Calculated properties

YH2Br (R-3m, No. 166) / r2SCAN+rVV10, averaged at 300 K / average hole effective mass 0.29 m_0
zinc-blende BP / DFT-HSE06 / low-frequency dielectric constant 8.4 [measured: static permittivity 11 (zincblende, 300 K)]
Cs2AsCl5 (I4mm, No. 107) / DFT-r2SCAN / high-frequency dielectric constant ε_∞ 2.90
SnMgN2 (R-3m, No. 166) / DFT-r2SCAN / maximum eigenvalue of the hole effective-mass tensor 2.534 m_0 / energy separation between the highest and second-highest valence bands at the VBM k-point 0.61 eV
NiMnSbAs (P3m1, No. 156) / r2SCAN, from the Fermi surface / average plasma frequency ω_p 4.06 eV
CrVB4 (R3m, No. 160) / DFT-PBEsol / density 5.11 g/cm3 / electronic density of states at the Fermi level N(E_F) 0.41 per eV per atom
YBe2Al2 (I4/mmm) / DFT-PBEsol / minimum eigenvalue of the electron-phonon resistivity tensor ρ_e-ph at 300 K 8.08 micro-ohm cm / ratio of the largest to the smallest principal resistivity 2.04 / ρ_ph(77 K) from Ziman's resistivity formula 0.76 micro-ohm cm / temperature coefficient of resistivity (TCR) due to electron-phonon scattering at 300 K 0.44 % per K / τ_Drude(300 K) 21.1 fs / PBEsol plasma energy 4.89 eV
Al2Ba3As4 (Pnma, No. 62) / DFT-r2SCAN / magnetization M 0.00 μB/atom